Calculated properties

## amorphous HfO2 bearing 6.7 OH groups per square nanometer, Br atom (bonded to Si; accepting an H bond from O; one of 3 alike) of intact adsorbed SiBr4, surface coverage 0.84 nm⁻²
r2SCAN on r2SCAN+rVV10 geometries results
remark: one small patch, and a learned potential made the glass; at best metastable, as a reacted form is lower
Br Bader charge (ground state): -0.65 e
Bader charge of Br with the core hole (hole charge included): 0.04 e
core-hole-induced increase in the adsorbate's Bader electron count (overestimates CT): 0.14
max–min spread in initial-state Br 3d5/2 chemical shifts among like atoms: 0.20 eV

## Ni [Fm-3m], Br migration by the interstitial mechanism, ferromagnetic, at the highest saddle for diffusion in three dimensions, Br next to 4 Ni
RPBE results
net Bader charge of bromine: -0.23 e
Br Bader volume: 14.4 Å³
magnetic moment on the Br atom: 0.06 Bohr magnetons
change in total magnetic moment relative to the perfect crystal: -2.3 Bohr magnetons